formula, space group, case, method, result
Pd₃Te₂, No. 113, -, DFT-r2SCAN, magnetic moment 0.00 μB/atom
V₂GeAs, No. 11, -, DFT-r2SCAN, mass density 6.49 g/cm^3; energy relative to competing phases 103 meV per atom; E_coh 4.42 eV atom⁻¹; DOS(E_F) 0.32 per eV per atom
WRuIr₂Pt, No. 12, -, DFT-r2SCAN, energy relative to competing phases 28 meV per atom; E_coh 7.11 eV atom⁻¹; DOS(E_F) 0.60 per eV per atom
Fe₂Co₃Sn, No. 164, -, DFT-r2SCAN, shear elastic modulus 95 GPa; Young modulus 243 GPa
Cu₄HfO₄, No. 54, -, r²SCAN+rVV10, E_f -1.55 eV atom⁻¹
YPaO₄, No. 123, -, DFT-r2SCAN, atomic volume 12.8 Å3/atom
Hf2ZrO6, P42/mnm, -, "a learned potential, quasi-harmonic to first order, on a structure that the potential relaxed and DFT didn't", coefficient of linear thermal expansion parallel to c at 300 K (machine learning force field) 4.9 ppm/K
YMgCo₂, No. 51, "double counting: fixed, bands: pbesol, kelvin: 600", "PBEsol+DMFT at 600 K with a fixed double counting, paramagnetic", "paramagnetic DMFT band gap 0.0 eV; effective mass enhancement from dynamical mean-field theory 1.94; DMFT Sommerfeld coefficient per mole of formula units 46.3 mJ/(mol K²); largest long-time local moment (z component, paramagnetic DMFT) 0.67 Bohr magnetons; largest DMFT instantaneous local moment m_inst along the spin quantisation axis 1.53 Bohr magnetons"
sodium indate(101̄7) surface, No. 166, -, DFT-r2SCAN, surface energy per unit area 0.92 J m-2
VGe2, P6222, -, DFT-r2SCAN, atomic volume 14.4 Å3/atom
LuCoC, No. 14, -, DFT-PBEsol, atomic volume 12.8 Å3/atom
NiMoCl₆, No. 148, "double counting: following, kelvin: 600", PBEsol+DMFT at 600 K, magnetic-ion share of the DOS at whichever edge of that gap has the smaller share 0.00 %